Simulation summary

GGA-PBEsol predicts that WCu in No. 166 has a unit cell dimension a of 2.678 angstrom, a lattice parameter c of 13.46 angstrom, a ρ of 14.74 g cm⁻³, a ⟨d_NN⟩ of 2.678 angstrom, a minimum first-shell distance around Cu of 2.678 angstrom and a largest Cu–ligand distance in the first coordination shell of 2.725 angstrom.
GGA-PBEsol gives anti-Ruddlesden-Popper Sr4Sb2O in No. 139 a unit cell dimension a of 4.938 angstrom, a lattice parameter c of 17.11 angstrom, a ρ of 4.854 g cm⁻³, a ⟨d_NN⟩ of 2.828 angstrom, a minimum first-shell distance around O of 2.469 angstrom and a largest O–ligand distance in the first coordination shell of 2.469 angstrom.
r²SCAN gives Ni2Al in No. 164 (+3% [11-20] uniaxial strain) a unit cell dimension a of 3.943 angstrom, a lattice parameter c of 4.907 angstrom, a ρ of 7.090 g cm⁻³, a ⟨d_NN⟩ of 2.402 angstrom, a minimum first-shell distance around Ni of 2.377 angstrom and a largest Ni–ligand distance in the first coordination shell of 3.009 angstrom.
GGA-PBEsol predicts that Hf2Ag in No. 139 (+1.5% equibiaxial strain in (001)) has a unit cell dimension a of 3.225 angstrom, a lattice parameter c of 11.61 angstrom, a ρ of 12.79 g cm⁻³, a ⟨d_NN⟩ of 2.972 angstrom, a minimum first-shell distance around Ag of 2.972 angstrom and a largest Ag–ligand distance in the first coordination shell of 3.225 angstrom.
PBE+U gives CoVO3F2 in No. 63 a unit cell dimension a of 3.172 angstrom, a b-axis lattice constant of 10.21 angstrom and a lattice parameter c of 11.27 angstrom.
r²SCAN predicts that PbBi2TiO6 in No. 155 (at 6 GPa) has a unit cell dimension a of 5.998 angstrom, a lattice parameter c of 14.72 angstrom, a ρ of 8.354 g cm⁻³, a ⟨d_NN⟩ of 2.055 angstrom and a mean distance d_avg of the 6 nearest atoms from the Bi site of 2.329 angstrom.
rev-vdW-DF2 gives ordered MoSe0.25Te1.75 in No. 6 (-2.4% equibiaxial strain in (001)) a unit cell dimension a of 5.923 angstrom, a b-axis lattice constant of 3.420 angstrom, a lattice parameter c of 14.16 angstrom, a ρ of 7.849 g cm⁻³, a ⟨d_NN⟩ of 2.670 angstrom and a minimum first-shell distance around Se of 2.540 angstrom.
GGA-PBEsol predicts that InAuO in No. 67 (at 15 GPa) has a unit cell dimension a of 7.236 angstrom, a b-axis lattice constant of 8.537 angstrom, a lattice parameter c of 3.019 angstrom, a ρ of 11.68 g cm⁻³, a ⟨d_NN⟩ of 2.088 angstrom and a mean distance d_avg of the 2 nearest atoms from the Au site of 2.022 angstrom.
GGA-PBE gives Cd3HgZn2Te6 in No. 156 (at 6 GPa) a unit cell dimension a of 4.357 angstrom, a lattice parameter c of 21.85 angstrom, a ρ of 6.631 g cm⁻³, a ⟨d_NN⟩ of 2.663 angstrom, a minimum first-shell distance around Te of 2.583 angstrom and a largest Te–ligand distance in the first coordination shell of 2.747 angstrom.
GGA-PBEsol gives rock-salt ScP in No. 225 (at 8 GPa) a unit cell dimension a of 5.135 angstrom, a ρ of 3.726 g cm⁻³, a ⟨d_NN⟩ of 2.567 angstrom, a minimum first-shell distance around P of 2.567 angstrom, a largest P–ligand distance in the first coordination shell of 2.567 angstrom and a volume strain ε_V of -6.505 %. In experiments on ScP (NaCl type, Fm-3m) at ambient pressure, a = 5.312 Å and the density is 3.365 g/cm³ (powder, x-ray density).
GGA-PBEsol predicts that ordered AlP0.5As0.5 in No. 115 has a unit cell dimension a of 3.943 angstrom, a lattice parameter c of 5.572 angstrom, a ρ of 3.065 g cm⁻³ and a ⟨d_NN⟩ of 2.400 angstrom.
GGA-PBE predicts that Li6In5Al in P3m1 (at 10 GPa) has a unit cell dimension a of 4.534 angstrom, a lattice parameter c of 11.03 angstrom, a ρ of 5.436 g cm⁻³, a ⟨d_NN⟩ of 2.713 angstrom, a minimum first-shell distance around In of 2.670 angstrom and a largest In–ligand distance in the first coordination shell of 3.285 angstrom.
r²SCAN gives ordered W0.5Mo0.5N in No. 44 (+1.6% equibiaxial strain in (010)) a unit cell dimension a of 2.897 angstrom, a b-axis lattice constant of 11.33 angstrom, a lattice parameter c of 5.030 angstrom, a ρ of 12.38 g cm⁻³, a ⟨d_NN⟩ of 2.168 angstrom and a minimum first-shell distance around Mo of 2.171 angstrom.
GGA-PBEsol gives NbVO5 in Pnma (+1.2% biaxial strain in the (001) plane) a unit cell dimension a of 12.04 angstrom, a b-axis lattice constant of 5.619 angstrom, a lattice parameter c of 6.877 angstrom, a ρ of 3.196 g cm⁻³, a ⟨d_NN⟩ of 1.765 angstrom and a minimum first-shell distance around V of 1.693 angstrom.
GGA-PBE predicts that Co2Ni2SiGe in P-6m2 (at 4 GPa) has a unit cell dimension a of 3.940 angstrom, a lattice parameter c of 4.952 angstrom, a ρ of 8.380 g cm⁻³, a ⟨d_NN⟩ of 2.328 angstrom, a minimum first-shell distance around Co of 2.275 angstrom and a largest Co–ligand distance in the first coordination shell of 2.600 angstrom.
GGA-PBEsol predicts that In2Ga3As5 in C2 (-2.4% uniaxial strain along [100]) has a unit cell dimension a of 12.68 angstrom, a b-axis lattice constant of 5.895 angstrom, a lattice parameter c of 9.057 angstrom, a ρ of 5.508 g cm⁻³, a ⟨d_NN⟩ of 2.481 angstrom and a minimum first-shell distance around Ga of 2.444 angstrom.
GGA-PBEsol gives La2NiZnO6 in No. 148 a unit cell dimension a of 5.497 angstrom, a lattice parameter c of 13.02 angstrom, a ρ of 7.281 g cm⁻³, a ⟨d_NN⟩ of 2.000 angstrom, a minimum first-shell distance around Ni of 1.878 angstrom and a largest Ni–ligand distance in the first coordination shell of 1.878 angstrom.
GGA-PBEsol predicts that KLaMg2O4 in No. 123 has a unit cell dimension a of 4.035 angstrom, a lattice parameter c of 7.121 angstrom, a ρ of 4.162 g cm⁻³, a ⟨d_NN⟩ of 2.193 angstrom, a minimum first-shell distance around Mg of 2.025 angstrom and a largest Mg–ligand distance in the first coordination shell of 2.025 angstrom.
GGA-PBE predicts that InAl5P6 in No. 8 has a unit cell dimension a of 20.46 angstrom, a b-axis lattice constant of 3.935 angstrom, a lattice parameter c of 6.463 angstrom, a ρ of 2.780 g cm⁻³, a ⟨d_NN⟩ of 2.392 angstrom and a lattice parameter β (conventional cell) of 90.04 °.
GGA-PBEsol predicts that LaNbO4 in Cmmm has a unit cell dimension a of 7.212 angstrom, a b-axis lattice constant of 7.378 angstrom, a lattice parameter c of 3.275 angstrom, a ρ of 5.639 g cm⁻³ and a ⟨d_NN⟩ of 2.044 angstrom. In experiments on LaNbO4 (monoclinic, C2/c), the density is 5.906 g/cm³ (powder, X-ray density, XRD unit cell).
r²SCAN gives ordered Hf0.75Ti0.25N in No. 221 (+1% equibiaxial strain in (111)) a unit cell dimension a of 4.477 angstrom, a ρ of 11.84 g cm⁻³, a ⟨d_NN⟩ of 2.238 angstrom, a minimum first-shell distance around Hf of 2.238 angstrom, a largest Hf–ligand distance in the first coordination shell of 2.238 angstrom and an out-of-plane strain normal to (111) of -0.842 %.
r²SCAN gives AgInSn2 in No. 187 a unit cell dimension a of 4.517 angstrom, a lattice parameter c of 11.79 angstrom, a ρ of 7.337 g cm⁻³ and a ⟨d_NN⟩ of 2.886 angstrom.
GGA-PBEsol predicts that Hf3V2N5 in No. 166 has a unit cell dimension a of 3.099 angstrom, a lattice parameter c of 36.88 angstrom, a ρ of 11.49 g cm⁻³, a ⟨d_NN⟩ of 2.151 angstrom, a minimum first-shell distance around N of 2.110 angstrom and a largest N–ligand distance in the first coordination shell of 2.242 angstrom.
r²SCAN predicts that Ti3ZrNb2N6 in No. 156 (at 12 GPa) has a unit cell dimension a of 3.030 angstrom, a lattice parameter c of 15.05 angstrom, a ρ of 7.004 g cm⁻³, a ⟨d_NN⟩ of 2.129 angstrom, a minimum first-shell distance around Ti of 2.088 angstrom and a largest Ti–ligand distance in the first coordination shell of 2.129 angstrom.
GGA-PBE gives NdCoGa4 in No. 63 a unit cell dimension a of 4.173 angstrom, a b-axis lattice constant of 15.92 angstrom and a lattice parameter c of 6.496 angstrom.
r²SCAN predicts that Pb2HfSnO6 in P4/mmm (at 5 GPa) has a unit cell dimension a of 4.074 angstrom, a lattice parameter c of 8.089 angstrom, a ρ of 9.990 g cm⁻³, a ⟨d_NN⟩ of 2.192 angstrom, a minimum first-shell distance around Hf of 2.037 angstrom and a largest Hf–ligand distance in the first coordination shell of 2.037 angstrom.
GGA-PBEsol predicts that Ti2MoN3 in No. 164 has a unit cell dimension a of 2.958 angstrom, a lattice parameter c of 7.501 angstrom, a ρ of 6.830 g cm⁻³ and a ⟨d_NN⟩ of 2.104 angstrom.
GGA-PBE gives ordered Hf0.5Zr0.5O2 in No. 115 (+0.8% [110] uniaxial strain) a unit cell dimension a of 3.616 angstrom, a lattice parameter c of 5.249 angstrom, a ρ of 8.073 g cm⁻³, a ⟨d_NN⟩ of 2.074 angstrom, a minimum first-shell distance around O of 2.069 angstrom and a largest O–ligand distance in the first coordination shell of 2.080 angstrom.
GGA-PBE gives HfTiSi2O8 in No. 119 (-1.2% equibiaxial strain in (001)) a unit cell dimension a of 6.422 angstrom, a lattice parameter c of 6.017 angstrom, a ρ of 5.494 g cm⁻³, a ⟨d_NN⟩ of 1.702 angstrom, a minimum first-shell distance around Hf of 2.063 angstrom and a largest Hf–ligand distance in the first coordination shell of 2.282 angstrom.
GGA-PBE predicts that ordered Si1.5Sn0.5C in No. 119 (at 10 GPa) has a unit cell dimension a of 2.981 angstrom, a lattice parameter c of 19.24 angstrom, a ρ of 4.408 g cm⁻³, a ⟨d_NN⟩ of 2.040 angstrom, a minimum first-shell distance around Si of 1.849 angstrom and a largest Si–ligand distance in the first coordination shell of 1.856 angstrom.
GGA-PBEsol gives K3Na3Cu6As4 in No. 8 a unit cell dimension a of 13.80 angstrom, a b-axis lattice constant of 5.452 angstrom, a lattice parameter c of 9.435 angstrom, a ρ of 4.167 g cm⁻³, a ⟨d_NN⟩ of 2.676 angstrom and a lattice parameter β (conventional cell) of 103.2 °.
GGA-PBEsol gives Fe3Co3Pd2Ni4 in No. 8 (+2.4% [100] uniaxial strain) a unit cell dimension a of 4.470 angstrom, a b-axis lattice constant of 7.514 angstrom, a lattice parameter c of 8.346 angstrom, a ρ of 9.529 g cm⁻³, a ⟨d_NN⟩ of 2.466 angstrom and a minimum first-shell distance around Ni of 2.447 angstrom.